Calculated properties

Q: What does r2SCAN+rVV10 give for orthorhombic GeS2 (Fdd2) (at 300 K)?
A: The lattice thermal conductivity κL of an individual 100 nm crystallite along the a axis is 1.2 W/mK, the lattice thermal conductivity along the b axis within a single 100 nm grain is 0.87 W/mK and the phonon thermal conductivity in the c direction inside one 100 nm grain is 0.46 W/mK.

Q: What does r2SCAN meta-GGA give for strontium nitride chloride (R-3m, No. 166) (T/K = 600)?
A: The lattice thermal conductivity κL of an individual 100 nm crystallite along the a axis is 2.1 W/mK, the lattice thermal conductivity along the b axis within a single 100 nm grain is 2.1 W/mK and the phonon thermal conductivity in the c direction inside one 100 nm grain is 0.99 W/mK.

Task: estimate the r2SCAN meta-GGA result for SrPdO3 (Cmcm, No. 63) (T/K = 300).
Answer: lattice thermal conductivity κL of an individual 100 nm crystallite along the a axis 26 W/mK, lattice thermal conductivity along the b axis within a single 100 nm grain 7.2 W/mK and phonon thermal conductivity in the c direction inside one 100 nm grain 12 W/mK

Task: estimate the r2SCAN meta-GGA result for Ge(TeO3)2 (P21/c) (at 600 K).
Answer: lattice thermal conductivity κL of an individual 100 nm crystallite along the a axis 3.9 W/mK, lattice thermal conductivity along the b axis within a single 100 nm grain 1.7 W/mK and phonon thermal conductivity in the c direction inside one 100 nm grain 2.6 W/mK

Task: estimate the r2SCAN+rVV10 result for GaTe (R3m) (at 600 K).
Answer: lattice thermal conductivity κL of an individual 100 nm crystallite along the a axis 4.7 W/mK, lattice thermal conductivity along the b axis within a single 100 nm grain 4.7 W/mK and phonon thermal conductivity in the c direction inside one 100 nm grain 0.44 W/mK

Q: What does r2SCAN+rVV10 give for CsAuS3 (C2/c, No. 15) (T/K = 300)?
A: The lattice thermal conductivity κL of an individual 100 nm crystallite along the a axis is 1.2 W/mK, the lattice thermal conductivity along the b axis within a single 100 nm grain is 0.37 W/mK and the phonon thermal conductivity in the c direction inside one 100 nm grain is 0.80 W/mK.

Q: What does r2SCAN meta-GGA give for RuTa2O7F (Cmmm, No. 65) (T/K = 600)?
A: The lattice thermal conductivity κL of an individual 100 nm crystallite along the a axis is 4.3 W/mK, the lattice thermal conductivity along the b axis within a single 100 nm grain is 4.6 W/mK and the phonon thermal conductivity in the c direction inside one 100 nm grain is 8.3 W/mK.

Q: What does r2SCAN+rVV10 give for KCdSb (P4/nmm, No. 129) (T/K = 300)?
A: The lattice thermal conductivity κL of an individual 100 nm crystallite along the a axis is 1.6 W/mK, the lattice thermal conductivity along the b axis within a single 100 nm grain is 1.6 W/mK and the phonon thermal conductivity in the c direction inside one 100 nm grain is 0.66 W/mK.

Task: estimate the r2SCAN meta-GGA result for lithium peroxide (Pnma, No. 62) (T/K = 300).
Answer: lattice thermal conductivity κL of an individual 100 nm crystallite along the a axis 5.2 W/mK, lattice thermal conductivity along the b axis within a single 100 nm grain 8.3 W/mK and phonon thermal conductivity in the c direction inside one 100 nm grain 5.1 W/mK

Q: What does r2SCAN meta-GGA give for KGa(SeO3)2 (Pnma, No. 62) (T/K = 600)?
A: The lattice thermal conductivity κL of an individual 100 nm crystallite along the a axis is 0.97 W/mK, the lattice thermal conductivity along the b axis within a single 100 nm grain is 1.9 W/mK and the phonon thermal conductivity in the c direction inside one 100 nm grain is 0.73 W/mK.

Task: estimate the r2SCAN meta-GGA result for Ba4PtTi2O10 (Cmce) (at 300 K).
Answer: lattice thermal conductivity κL of an individual 100 nm crystallite along the a axis 2.0 W/mK, lattice thermal conductivity along the b axis within a single 100 nm grain 1.2 W/mK and phonon thermal conductivity in the c direction inside one 100 nm grain 1.7 W/mK

Task: estimate the r2SCAN+U result for Sr3PbNiO6 (R-3c, No. 167) (T/K = 300).
Answer: lattice thermal conductivity κL of an individual 100 nm crystallite along the a axis 2.6 W/mK, lattice thermal conductivity along the b axis within a single 100 nm grain 2.6 W/mK and phonon thermal conductivity in the c direction inside one 100 nm grain 4.0 W/mK

Task: estimate the r2SCAN meta-GGA result for Er3CrS6 (Pnnm, No. 58) (T/K = 600).
Answer: lattice thermal conductivity κL of an individual 100 nm crystallite along the a axis 0.70 W/mK, lattice thermal conductivity along the b axis within a single 100 nm grain 0.79 W/mK and phonon thermal conductivity in the c direction inside one 100 nm grain 2.1 W/mK

Task: estimate the r2SCAN+U result for nickel fluorosilicate (R-3, No. 148) (T/K = 300).
Answer: lattice thermal conductivity κL of an individual 100 nm crystallite along the a axis 5.8 W/mK, lattice thermal conductivity along the b axis within a single 100 nm grain 5.8 W/mK and phonon thermal conductivity in the c direction inside one 100 nm grain 7.7 W/mK

Q: What does r2SCAN+U give for CaVSi2O6 (C2/c, No. 15) (T/K = 300)?
A: The lattice thermal conductivity κL of an individual 100 nm crystallite along the a axis is 5.0 W/mK, the lattice thermal conductivity along the b axis within a single 100 nm grain is 4.2 W/mK and the phonon thermal conductivity in the c direction inside one 100 nm grain is 8.3 W/mK.

Task: estimate the r2SCAN meta-GGA result for chopinite trimagnesium phosphate (P2_1/c, No. 14) (T/K = 600).
Answer: lattice thermal conductivity κL of an individual 100 nm crystallite along the a axis 2.8 W/mK, lattice thermal conductivity along the b axis within a single 100 nm grain 4.0 W/mK and phonon thermal conductivity in the c direction inside one 100 nm grain 3.1 W/mK

Q: What does r2SCAN meta-GGA give for platinum monosulfide (P4_2/m, No. 84) (T/K = 300)?
A: The lattice thermal conductivity κL of an individual 100 nm crystallite along the a axis is 13 W/mK, the lattice thermal conductivity along the b axis within a single 100 nm grain is 13 W/mK and the phonon thermal conductivity in the c direction inside one 100 nm grain is 12 W/mK.

Q: What does r2SCAN meta-GGA give for Sr6CdSn(BO3)6 (R-3, No. 148) (T/K = 300)?
A: The lattice thermal conductivity κL of an individual 100 nm crystallite along the a axis is 1.4 W/mK, the lattice thermal conductivity along the b axis within a single 100 nm grain is 1.4 W/mK and the phonon thermal conductivity in the c direction inside one 100 nm grain is 1.7 W/mK.

Task: estimate the r2SCAN+U result for Ba3MnSb2O9 (P-3m1, No. 164) (T/K = 300).
Answer: lattice thermal conductivity κL of an individual 100 nm crystallite along the a axis 3.4 W/mK, lattice thermal conductivity along the b axis within a single 100 nm grain 3.4 W/mK and phonon thermal conductivity in the c direction inside one 100 nm grain 2.8 W/mK

Q: What does r2SCAN+rVV10 give for Cs2HgO2 (I4/mmm) (at 300 K)?
A: The lattice thermal conductivity κL of an individual 100 nm crystallite along the a axis is 1.1 W/mK, the lattice thermal conductivity along the b axis within a single 100 nm grain is 1.1 W/mK and the phonon thermal conductivity in the c direction inside one 100 nm grain is 2.0 W/mK.

Q: What does r2SCAN meta-GGA give for CaSi2B2O8 (P-1, No. 2) (T/K = 600)?
A: The lattice thermal conductivity κL of an individual 100 nm crystallite along the a axis is 3.0 W/mK, the lattice thermal conductivity along the b axis within a single 100 nm grain is 2.8 W/mK and the phonon thermal conductivity in the c direction inside one 100 nm grain is 2.9 W/mK.

Task: estimate the r2SCAN+rVV10 result for Ba3YInS6 (R-3c, No. 167) (T/K = 600).
Answer: lattice thermal conductivity κL of an individual 100 nm crystallite along the a axis 0.80 W/mK, lattice thermal conductivity along the b axis within a single 100 nm grain 0.80 W/mK and phonon thermal conductivity in the c direction inside one 100 nm grain 1.2 W/mK

Q: What does r2SCAN+rVV10 give for rucklidgeite (PbBi2Te4) (T/K = 300)?
A: The lattice thermal conductivity κL of an individual 100 nm crystallite along the a axis is 1.2 W/mK, the lattice thermal conductivity along the b axis within a single 100 nm grain is 1.2 W/mK and the phonon thermal conductivity in the c direction inside one 100 nm grain is 0.48 W/mK.

Q: What does r2SCAN+U give for CaCrB3O7 (Cmme, No. 67) (T/K = 600)?
A: The lattice thermal conductivity κL of an individual 100 nm crystallite along the a axis is 4.5 W/mK, the lattice thermal conductivity along the b axis within a single 100 nm grain is 5.3 W/mK and the phonon thermal conductivity in the c direction inside one 100 nm grain is 4.4 W/mK.